Simulation summary

Compound  Symmetry  Case  Functional  Remark  Calculated band-gap energy [eV]  experiment
Hf₂ZrTiSe₈  P2/m  ultrathin sheet, 1L nanosheet  r²SCAN  -  0.4  -
MnIr₄  I4/m  (110) facet, slab thickness = 8.5 Å  HSE06  not the ground state  0.0  -
TiVC₂  P6₃/mmc  (112̄0) facet, slab thickness = 6.0 Å  HSE06  -  0.0  -
Nb₃V₄Sn₂  P3̄m1  (112̄0) facet, slab thickness = 9.0 Å  SG4  -  0.0  -
Sc₃Zr₂Co₂  C2/m  (001) facet, slab thickness = 7.4 Å  r²SCAN  -  0.0  -
Cd₄Zn₃HgSe₄Te₄  Cm  -  HSE06  -  0.7  -
TaPd  P4/mmm  (110) surface, 7.9 Å film  HSE06  -  0.0  -
TiV2Se6  C2/m  -  HSE06+D3(BJ)  -  0.0  -
MgScS2  R-3m  (11-20) surface, 3.6 Å film  PBEsol  -  0.0  -
Ta3V3Co10  Imm2  -  r²SCAN  -  0.0  -
IrSiTe  P2₁/c  (100) facet, slab thickness = 17.3 Å  TASK  -  0.8  -
antimony sulfide (Sb₂S₃)  P2₁/c  -  optPBE-vdW  -  1.7  Sb2S3 (Pnma): band gap 1.62 eV
PbSn₂S₃  P3̄m1  (112̄0) facet, slab thickness = 4.1 Å  sX-LDA  -  1.7  -
Y₂Cr₃Al  R3̄m  -  r²SCAN  -  0.0  -
Ti₄Mo₃  -  thin (101̄1)-oriented layer, ~11 Å thick ({433} of the parent cubic lattice), outermost Ti replaced by Hf  PBEsol  -  0.0  -
LaTlSeTe  R3m  -  GW (G0W0 from r2SCAN)  -  2.0  -